Ge (Fd-3m) doped with 0.781 at.% substitutional Mg (3.4×10²⁰ cm⁻³), regularly spaced neutral dopants, constrained to the pristine r2SCAN cell by r2SCAN => mean stress-free linear lattice strain 0.111 %, (Δa/a)/N_dopant 3.26 Å^3
cubic BN (F-43m) with Ge on 3.12% of the N sites (2.7×10²¹ cm⁻³), periodic array of neutral dopants, at the undoped r2SCAN lattice, site symmetry 3m by r2SCAN (remark: not checked against measurements; another form is close in energy, and other methods may prefer it) => mean stress-free linear lattice strain 1.220 %, (Δa/a)/N_dopant 4.59 Å^3, theoretical energy gap change attributable purely to doping-induced lattice strain -0.048 eV
GaP (F-43m) with Al replacing 3.12% of the Ga atoms (7.7×10²⁰ cm⁻³), regularly spaced neutral dopants, constrained to the pristine r2SCAN cell by r2SCAN (remark: not checked against measurements) => mean stress-free linear lattice strain 0.014 %, (Δa/a)/N_dopant 0.19 Å^3, theoretical energy gap change attributable purely to doping-induced lattice strain 0.001 eV
3C-SiC:Zn (F-43m, [Zn] = 1.5×10²¹ cm⁻³, 3.12% of C sites), regularly spaced neutral dopants, constrained to the pristine r2SCAN cell by r2SCAN (remark: not checked against measurements) => mean stress-free linear lattice strain 0.760 %, (Δa/a)/N_dopant 5.02 Å^3, theoretical energy gap change attributable purely to doping-induced lattice strain 0.015 eV
3C-SiC:Tl (F-43m, [Tl] = 3.0×10²¹ cm⁻³, 6.25% of C sites), regularly spaced neutral dopants, constrained to the pristine r2SCAN cell by r2SCAN (remark: not checked against measurements) => mean stress-free linear lattice strain 2.305 %, (Δa/a)/N_dopant 7.62 Å^3, theoretical energy gap change attributable purely to doping-induced lattice strain 0.045 eV
tin-doped diamond (Fd-3m, 1.56% of C sites substituted, 2.8×10²¹ cm⁻³), regularly spaced neutral dopants, constrained to the pristine r2SCAN cell by r2SCAN => mean stress-free linear lattice strain 1.612 %, (Δa/a)/N_dopant 5.82 Å^3
GaSb (F-43m) with Ge on 1.56% of the Sb sites (2.7×10²⁰ cm⁻³), periodic array of neutral dopants, at the undoped r2SCAN+rVV10 lattice by r2SCAN => mean stress-free linear lattice strain -0.122 %, (Δa/a)/N_dopant -4.43 Å^3
2H-WSe2 (space group P63/mmc) doped with 2.0×10²¹ cm⁻³ oxygen occupying 6.25% of the selenium sites, layered bulk crystal, periodically repeated neutral dopants, lattice parameters fixed at the undoped r2SCAN+rVV10 values by r2SCAN+rVV10 (remark: not checked against measurements) => mean stress-free linear lattice strain -0.646 %, lattice strain Δc/c₀ at zero stress 0.255 %, relative linear expansion perpendicular to c expected on cell optimization -1.096 %, (Δa/a)/N_dopant -3.20 Å^3, theoretical energy gap change attributable purely to doping-induced lattice strain 0.023 eV
3C-SiC (F-43m) with O on 1.56% of the Si sites (7.6×10²⁰ cm⁻³), periodic array of neutral dopants, at the undoped r2SCAN lattice, site symmetry mm2 by r2SCAN (remark: not checked against measurements) => mean stress-free linear lattice strain 0.036 %, (Δa/a)/N_dopant 0.47 Å^3, theoretical energy gap change attributable purely to doping-induced lattice strain 0.001 eV
cubic ZnS (F-43m) with Br on 1.56% of the S sites (4.0×10²⁰ cm⁻³), periodic array of neutral dopants, at the undoped r2SCAN lattice by r2SCAN (remark: not checked against measurements) => mean stress-free linear lattice strain 0.286 %, (Δa/a)/N_dopant 7.17 Å^3, theoretical energy gap change attributable purely to doping-induced lattice strain -0.040 eV
V-doped β-Ga2O3 (C2/m, 4.17% of Ga sites substituted, 1.6×10²¹ cm⁻³), neutral charge state, periodic dopant images, 6 O nearest neighbours, cell held at the pristine r2SCAN lattice, point symmetry m (Cs) by r2SCAN (remark: not checked against measurements) => mean stress-free linear lattice strain 0.090 %, strain along the a axis on full cell relaxation 0.046 %, lattice strain along b if the cell were freed 0.140 %, strain along a×b on full cell relaxation 0.084 %, (Δa/a)/N_dopant 0.57 Å^3, theoretical energy gap change attributable purely to doping-induced lattice strain -0.021 eV
Hf-doped InGaZnO4 (R3m, 4% of Zn sites, 4.9×10²⁰ cm⁻³), Ga and Zn each in their own layers, periodic dopant array in the neutral charge state, lattice constrained to that of the undoped crystal (r2SCAN) by r2SCAN (remark: not checked against measurements) => mean stress-free linear lattice strain 0.248 %, lattice strain Δc/c₀ at zero stress 0.355 %, relative linear expansion perpendicular to c expected on cell optimization 0.194 %, (Δa/a)/N_dopant 5.05 Å^3, theoretical energy gap change attributable purely to doping-induced lattice strain -0.031 eV